When the reaction Ru(tmm)(CO)3 → Ru(tmm)(CO)2* + CO* (Ru(tmm)(CO)3 = tricarbonyl(trimethylenemethane)ruthenium) at a full inhibitor layer of p-toluidine (bound by toluidine → C7H8N* + ½ H2; 1.9 per nm²), less one molecule per cell, on clean ruthenium (0001) surface (1.57 nm² cell) is calculated with r²SCAN+rVV10 (remark: an unconfirmed saddle), the Bader charge of the reacting C atom at the transition state is 0.75 e.